Computed values

A neutral W vacancy (site 1 of 3) in W3VSe8 (space group Pmm2, #25) (pure-element reservoirs, 24-atom supercell) was studied in MACE-MPA-0 (machine-learned potential) (remark: doubtful: it includes the strain energy of another functional's geometry), where its defect formation enthalpy ΔHf equals 2.90 eV.